Simulation summary

rhombohedral Ho2Ir7 [R-3m, #166] / GGA-PBE / density ρ 17.54 g cm⁻³ / E_compound − E_competing phases 51 meV/atom / D(EF) 0.89 per eV per atom
monoclinic V3Tc2F15 [Cm, #8] / r²SCAN+U / density ρ 3.44 g cm⁻³ / E_compound − E_competing phases 27 meV/atom / D(EF) 0.13 per eV per atom
hexagonal KCrVF6 [P63mc, #186] / r²SCAN+U / density ρ 3.06 g cm⁻³
CaIrO3-type MgGeO3 / r²SCAN / density ρ 5.29 g cm⁻³ / E_compound − E_competing phases 140 meV/atom / atomisation energy per atom 5.03 eV/atom; vs experiment: MgGeO3 (ilmenite, R-3): density 4.97 g/cm³
rhombohedral Zr5Ta3C8 [R-3m, #166] / GGA-PBE / density ρ 9.27 g cm⁻³ / atomisation energy per atom 8.19 eV/atom / D(EF) 0.28 per eV per atom
La2Lu2Hf3O12 [P1], no spin / GGA-PBE / density ρ 8.60 g cm⁻³ / atomisation energy per atom 7.31 eV/atom
monoclinic Rb2PdI5 [C2/m, #12] / r²SCAN / density ρ 4.34 g cm⁻³ / E_compound − E_competing phases 14 meV/atom / atomisation energy per atom 2.46 eV/atom
cubic U4Ru7As6 [Im-3m, #229] / r²SCAN / density ρ 12.04 g cm⁻³ / E_compound − E_competing phases -77 meV/atom / atomisation energy per atom 5.61 eV/atom / D(EF) 0.45 per eV per atom
hexagonal BaTe [P63/mmc, #194] / GGA-PBE / density ρ 5.00 g cm⁻³ / E_compound − E_competing phases 33 meV/atom / atomisation energy per atom 3.94 eV/atom; vs experiment: BaTe (Fm-3m): cohesive energy 707 kJ/mol (heats of formation); BaTe (phase not stated): density 5.13 g/cm³ (cubic)
Ac3NS3 [Pmmn] / r²SCAN / density ρ 6.61 g cm⁻³ / E_compound − E_competing phases 118 meV/atom / atomisation energy per atom 5.63 eV/atom
monoclinic ordered Hf0.5Zr0.5Br2 [P21/m, #11] / r²SCAN+rVV10 / density ρ 6.38 g cm⁻³ / E_compound − E_competing phases 32 meV/atom / atomisation energy per atom 4.51 eV/atom
cubic NaCu3ZrS4 [P-43m, #215] / r²SCAN / density ρ 3.78 g cm⁻³ / E_compound − E_competing phases 112 meV/atom / atomisation energy per atom 4.27 eV/atom
cubic ZnW2O4 [Fd-3m, #227] / r²SCAN / density ρ 10.48 g cm⁻³ / E_compound − E_competing phases 459 meV/atom / atomisation energy per atom 5.49 eV/atom / D(EF) 0.13 per eV per atom
hexagonal NdRu3Si2 [P6/mmm, #191] / r²SCAN / density ρ 8.51 g cm⁻³ / E_compound − E_competing phases 114 meV/atom / D(EF) 0.69 per eV per atom
rhombohedral ordered GdGa0.5Al1.5 [R-3m, #166] / r²SCAN / density ρ 6.38 g cm⁻³ / E_compound − E_competing phases 22 meV/atom / atomisation energy per atom 4.20 eV/atom / D(EF) 0.36 per eV per atom
orthorhombic SiB2O5 [Pnn2, #34], spin-unpolarized / GGA-PBE / density ρ 1.73 g cm⁻³ / atomisation energy per atom 6.58 eV/atom